First-principles data

Calculations on a complex of a N dopant on a C site and a Si vacancy defect (NC–VSi) in β-SiC (3C polytype, charge 0, spin 3/2, about C3v symmetry, nucleus: Si with 4 C at 1.88 to 1.89 Å, 4.6 Å from the atom with the most spin, mean of 3 alike) with r2SCAN on HSE06 geometries (remark: a state with opposed spins is lower; not HSE06's ground state; the isotropic part lacks core polarization) yield a Fermi-contact hyperfine coupling a for silicon-29 of -2.32 MHz and an axial component b of the ²⁹Si hyperfine tensor (A∥ = a + 2b) of -0.49 MHz.